formula & system & functional & remark & result \\
\hline
bare Mo(110) slab & O atom (bonded to H and C, and to Mo of the surface) of intact adsorbed tBuCOOH, adsorbate coverage of 0.89 per nm² & RPBE ΔSCF on r2SCAN+rVV10 geometries & its lab check passed, but had no case like this & core-level O 1s binding energy (from the Fermi level, calibrated to one measured line) 533.39 eV \\
CNC(CH3)NC* dissociation to CNC(CH2)NC* + H* at the (111) surface of rhodium & - & harmonic transition-state theory on optB88-vdW//rev-vdW-DF2 & the same calculation in rev-vdW-DF2 missed its lab check on barriers & log10 of the forward rate constant in s⁻¹ (200 °C) -3.1; log10 of the forward rate constant in s⁻¹ (300 °C) -0.4; log10 of the forward rate constant in s⁻¹ (400 °C) 1.4; log10 of the backward rate constant in s⁻¹ (300 °C, per site at unit coverages) 5.6 \\